clean copper (111) surface, reaction [C6H5N]H* + RuO4 → [C6H5N]ORuO2(OH)* at a full inhibitor layer of aniline (bound by aniline → C6H6N* + ½ H2; 5.4 per nm²), less one molecule per cell,, 1.48 nm² cell | r²SCAN+rVV10 (remark: not checked against measurements; the adsorbed precursor is ionized, so this holds only at about one per cell) | activation barrier (from the adsorbed state): 0.97 eV
amorphous Si2N2O with 1.7 NH2, 3.4 OH and 3.4 NH per nm², butanethiol adsorbed, 1.18 nm² cell | rev-vdW-DF2//r²SCAN+rVV10 (remark: not checked against measurements; one patch of a glass that a learned potential made; the slab has a lower form) | molecular adsorption energy (negative if bound): -0.67 eV
a free-standing (011) film of 8 cation layers cut from polar orthorhombic (Pca21) Hf0.5Zr0.5O2, polar axis c, Hf and Zr in alternate planes, with 1 × (O replaced by NH) on each face per 37 Å² cell, faces named by its polarization as cut | r²SCAN+rVV10 (remark: not checked against measurements; the film left that phase as it relaxed, and what it became depends on the search; rough, as the bare film leaves this phase) | energy change from the bare film (per O replaced by NH, taking up NH3 and giving off H2O, negative if favorable): 1.196 eV
third intermediate in the aqueous cleavage of the Si-N bond of Si(NHSiH3)2(OH)-NHSiH3 (a cluster model of silicon nitride) by water (helped by H2SO4), 3 further explicit waters, etchant at 1 mol/L, its parts already together, associative path; at this point: adduct | ωB97M-V/SMD//B3LYP-D4 | Si-N Wiberg bond order (bond to the leaving group): 0.40 | intrinsic atomic orbital charge on the central Si: 1.78 e | intrinsic atomic orbital charge on the leaving N: -0.93 e
B at the Σ = 9 (221)[1-10] symmetric tilt grain boundary in bcc Mo, interstitial, 1.12 solute atoms per nm² | r²SCAN + Landauer transport (remark: this method missed its lab check on pure metals' clean boundaries; may not be converged) | specific resistance added to the clean boundary's: 0.058 fΩ m² | specific resistance: 0.952 fΩ m² | mean electron reflection probability: 53.2 % | Landauer conductance per area: 0.5595 ×10¹⁵ S/m²
cubic ordered InAs0.25P0.75 (P-43m, No. 215), P-site C, an ordered alloy, with the pure elements as reservoirs | rev-vdW-DF2 with HSE06 band edges (remark: not checked against measurements) | formation energy with Fermi level in mid gap: 2.81 eV | most stable charge with Fermi level in mid gap: -1 e
a-In–Ga–Zn–O with cation ratio In:Ga:Zn = 1:3:2, O atom (bonded to 1 In and 2 Ga at 1.84 to 2.11 Å), defect-free, quenched sample 1 | LAK on r²SCAN geometries (remark: such values missed their lab check; a learned potential made the glass) | quadrupole coupling C_Q of ¹⁷O: 4.90 MHz
bare TiN(100), C atom (bonded to H, C and N; one of 2 alike) of intact adsorbed 1,3-dimethylimidazol-2-ylidene, coverage 0.86 per nm² | r²SCAN on r²SCAN+rVV10 geometries (remark: the hole is probably overscreened in this small cell; a charge-transfer final state, so the main line may lie higher) | Bader charge of C (with the core hole, counting its charge): -0.85 e | adsorbate's gain of Bader electrons with the core hole (which overstates the charge transfer): 0.92
Er-doped polar orthorhombic Hf0.5Zr0.5O2 (Pca2₁) with Er on 6.25% of cation sites and charge-compensating vacancies on 1.56% of O sites, stress-free, one quasi-random Hf15Zr15Er2O63 cell, single domain, axis 1 the long one and 3 along the polarization as counted from fluorite | r²SCAN+rVV10 (remark: not checked against measurements) | elastic constant C44: 87 GPa | elastic constant C55: 83 GPa | elastic constant C66: 119 GPa
silanol-terminated alpha-quartz SiO2(0001) (9.7 OH nm⁻², all geminal), ordered monolayer of the silanetriol C12H28O3Si (O-H* + R-Si(OH)3 → O-Si(OH)2R* + H2O, R = dodecyl), 3.25 molecules per nm², 2 per cell | optB88-vdW on rev-vdW-DF2 geometries (remark: not checked against measurements; the silanes aren't cross-linked) | reaction energy per molecule (from the uncoated surface and the gas, negative if favourable): -1.72 eV
RuCl4* + AlCl2* → AlCl3* + RuCl3* step on the (100) surface of RuAl with Al termination | harmonic transition-state theory on RPBE//rev-vdW-DF2 (remark: the saddle is only one stage's, and another may be higher; DFT didn't follow the whole path) | log10 of the forward rate constant in s⁻¹ (200 °C, per site at unit coverages): 6.6 | log10 of the forward rate constant in s⁻¹ (300 °C, per site at unit coverages): 7.6 | log10 of the forward rate constant in s⁻¹ (400 °C, per site at unit coverages): 8.2
thermal ALD of Ru on Ru(0001) from RuOF4, then Zn(C2H5)2, doses: 10 Pa for 2 s then 100 Pa for 10 s, with 5 s purges | a mean-field microkinetic model on rev-vdW-DF2 (worse than guessing on published processes) (remark: this model missed its lab check; no growth of Ru, with solid RuO2 favoured; that may be false, as this functional puts deposition too far uphill) | net Ru growth per cycle (200 °C): 0.00 atoms/nm²
amorphous Si3N4 with 4.3×10¹⁴ cm⁻² NH2 and 4.3×10¹⁴ cm⁻² NH, tetrakis(dimethylamido)hafnium adsorbed on a full inhibitor layer of acetic acid (bound by AcOH + NH2* → C2H3O2* + NH3; 4.3 per nm²), less one molecule per cell,, 1.16 nm² cell | transition-state theory on rev-vdW-DF2//r²SCAN+rVV10 (remark: not checked against measurements; one patch of a glass that a learned potential made; the slab has a lower form; with estimated vibrations) | log10 of the rate constant of molecular desorption in s⁻¹ (150 °C): 11.1
PH3 adsorbed on amorphous InGaZnO4 with 6.9 OH per nm², coverage 0.86 per nm², intact | r²SCAN+rVV10 (remark: one small patch, and a learned potential made the glass; the surface is metastable, as it has a lower form) | shortest bond from adsorbate P to surface Ga: 2.74 Å | largest change in P-H bond length on adsorption: -0.013 Å
the gas-phase reaction HfMeCl3 → HfCl3 + Me | a collision-limit estimate on PBE0-D3(BJ) (remark: not checked against measurements) | log10 of an upper bound on the high-pressure rate constant in s⁻¹ (200 °C): -17.3 | log10 of an upper bound on the high-pressure rate constant in s⁻¹ (300 °C): -11.2 | log10 of an upper bound on the high-pressure rate constant in s⁻¹ (400 °C): -7.0
wurtzite AlN doped with 8.33% La on the cation sites, (0001) film at -3% biaxial strain, one quasi-random Al44La4N48 cell | r2SCAN (remark: not checked against measurements) | static permittivity perpendicular to c (at fixed strain): 9.08 | static permittivity along c (at fixed strain): 10.97
gas-phase dissociative ionization e⁻ + AlH2(OSiMe3) → AlH2 + OSiMe3⁺ (rearranged) + 2 e⁻ | r²SCAN-D4//ωB97X-D3(BJ) (remark: not checked against measurements) | thermochemical threshold energy at 0 K: 11.65 eV
amorphous In-Zn oxide (In:Zn = 1:5), O atom (bonded to 1 In and 4 Zn; 2.87 Å from the defect) at interstitial H (charge +1; as a hydroxyl; nearest metals Zn at 2.4 Å, Zn at 2.4 Å, Zn at 2.4 Å, Zn at 2.5 Å and Zn at 2.5 Å) | r2SCAN (remark: not checked against measurements; a learned potential made the glass; without the cell's charged background, about 0.2 eV higher per unit of positive charge; with the core hole its sign may differ) | initial-state O 1s binding-energy shift (relative to its element's mean in the defect-free film): 0.42 eV | initial-state O 1s binding-energy shift (relative to the same atom without the defect): -0.05 eV
the gas-phase reaction GaCl2(NC4H8) → GaCl2 + NC4H8, NC4H8: pyrrolidino | a collision-limit estimate on ωB97M(2)//PBE0-D3(BJ) (remark: not checked against measurements) | log10 of an upper bound on the high-pressure rate constant in s⁻¹ (200 °C): -15.1 | log10 of an upper bound on the high-pressure rate constant in s⁻¹ (300 °C): -9.0 | log10 of an upper bound on the high-pressure rate constant in s⁻¹ (400 °C): -4.7
cubic aluminium (Fm-3m, No. 225), cleavage fracture on a (111) plane decorated with Ge_Al substitutional defects, 3.63 Ge per nm² or 1 per 4 primitive cells of the plane, neutral cell, cut between atomic planes 2.30 Å apart | RPBE on rescaled r²SCAN geometries (remark: not checked against measurements) | relaxed work of separation (both faces together): 1.318 J/m²
heavily doped InGaZnO4 (R3m) in which 1.4×10²¹ niobium atoms per cm³ replace 11.1% of the gallium atoms, crystal with Ga and Zn in separate layers, periodic array of neutral dopants, at the undoped r2SCAN lattice, site symmetry m | r2SCAN (remark: not checked against measurements; another form is close in energy, and other methods may prefer it) | magnetic moment per dopant: 1.01 μB | mean linear lattice strain if the cell were freed: 0.551 % | lattice strain along c if the cell were freed: 0.475 % | lattice strain perpendicular to c if the cell were freed: 0.589 % | linear lattice strain per dopant density: 4.04 Å³ | calculated change in the band gap from the dopants' lattice strain alone: -0.062 eV
the gas-phase reaction Ge(NH2)2(NMe2)2 → Ge(NH2)2(NMe2) + NMe2 | a collision-limit estimate on CCSD(T)//PBE0-D3(BJ) (remark: not checked against measurements) | log10 of an upper bound on the high-pressure rate constant in s⁻¹ (200 °C): -14.7 | log10 of an upper bound on the high-pressure rate constant in s⁻¹ (300 °C): -8.5 | log10 of an upper bound on the high-pressure rate constant in s⁻¹ (400 °C): -4.2
gaseous GaMe2(SiH3), name: dimethyl(silyl)gallium | binary-encounter-Bethe (BEB) theory on Hartree-Fock orbitals with an ωB97M-V threshold (remark: not checked against measurements) | peak total electron-impact ionization cross section: 13.6 Å² | electron energy at the peak of the ionization cross section: 68 eV
NH3 adsorbed on Si(100)-(2×1), with one NH2 and one H on each dimer, and every NH2 on the same side of the row, coverage 0.85 per nm², intact | RPA@PBEsol//r²SCAN+rVV10 (remark: not checked against measurements) | adsorption energy (negative if bound): -0.31 eV
hydroxylated monoclinic ZrO2(-111) surface (4.5 bridging OH/nm²), C atom (bonded to H and 2 C) of intact adsorbed acetylacetone (enol), coverage 0.75 per nm² | r²SCAN on r²SCAN+rVV10 geometries (remark: at best metastable, as a reacted form is lower; a bond of the surface opens) | Bader charge of C (ground state): 0.12 e | Bader charge of C (with the core hole, counting its charge): -1.22 e | adsorbate's gain of Bader electrons with the core hole (which overstates the charge transfer): 0.20
hexagonal cobalt metal (P6_3/mmc, No. 194), (0001) cleavage through a layer of interstitial N, 4.78 N per nm² or 1 per 4 primitive cells of the plane, neutral cell, cut between atomic planes 1.98 Å apart | PBEsol (remark: not checked against measurements) | change in the rigid work of separation per N atom (from the pure crystal's): -0.55 eV | peak traction (in rigid separation): 38.6 GPa | relative change in the peak traction (from the pure crystal's): 6.4 %
amorphous Al2O3 with 7.2 OH per nm², reaction O-H* + Ru(EtCp)2 → O-Ru(EtCp)* + EtCpH (Ru(EtCp)2 = bis(ethylcyclopentadienyl)ruthenium) at a full inhibitor layer of bis(dimethylamino)dimethylsilane (bound by SiMe2(NMe2)2 + H* → SiC4H12N* + C2H7N; 1.8 per nm²), less one molecule per cell,, 1.11 nm² cell | ωB97M-V//r²SCAN+rVV10 (remark: not checked against measurements; an unconfirmed saddle; one patch of a glass that a learned potential made; the slab has a lower form) | transition-state energy (relative to the separated reactants): 0.86 eV | activation barrier (from the adsorbed state): 2.17 eV | shift of the transition-state energy by the inhibitor (inhibited less uninhibited surface, each at its best site): -0.17 eV
gas-phase reaction C6H5NH2 + Si(CH3)(OSiH3)3 → CH4 + Si(OSiH3)3(NHC6H5), second reactant: a molecular model of a methyl; surface modeled: a low-k organosilicate | PW6B95-D3(BJ)//ωB97X-D3(BJ) (remark: not checked against measurements) | reaction enthalpy at 298 K: -73.1 kJ/mol
antipolar orthorhombic (Pbca) Hf0.5Zr0.5O2 with C on 3.12% of the cation sites, stress-free, one quasi-random Zr16Hf15CO64 cell | PBEsol (remark: not checked against measurements) | energy relative to the polar Pca21 phase: -10.7 meV per formula unit
a-In–Ga–Zn–O with cation ratio In:Ga:Zn = 4:2:3, O atom (bonded to 2 In and 2 Zn at 1.95 to 2.18 Å), defect-free, quenched sample 3 | r2SCAN (remark: such values missed their lab check; a learned potential made the glass; the sign means little, as η is near 1) | quadrupole coupling C_Q of ¹⁷O: -2.54 MHz | field-gradient asymmetry η: 0.98
bare W(110), reaction HfCpCl3 → Hf(C5H5)Cl2* + Cl* (HfCpCl3 = trichloro(cyclopentadienyl)hafnium) at a full inhibitor layer of acetylacetone (enol) (bound by Hacac → C5H7O2* + ½ H2; 2.7 per nm²), less one molecule per cell,, 1.48 nm² cell, gas at 10 Pa | transition-state theory on r²SCAN+rVV10 (remark: not checked against measurements; with estimated vibrations) | Arrhenius activation energy of the reaction from the adsorbed state (250 °C): 0.39 eV | log10 of the prefactor of the reaction from the adsorbed state in s⁻¹ (250 °C): 13.1 | log10 of the rate constant of the reaction from the adsorbed state in s⁻¹ (250 °C): 9.4 | log10 of the reverse rate constant in s⁻¹ (250 °C): 11.1 | log10 of the forward rate per site in s⁻¹, ignoring the reverse reaction (250 °C): 4.1
CoCp adsorbed on Si-terminated CoSi2(111) precovered with 16.1 Si per nm², 1.12 nm² cell | RPBE//rev-vdW-DF2 (remark: the same calculation in rev-vdW-DF2 missed its lab check on clean surfaces) | formation energy (against Co(s), CH4(g) and H2(g)): 5.73 eV | change in adsorption energy from the clean surface (positive if weaker): 0.40 eV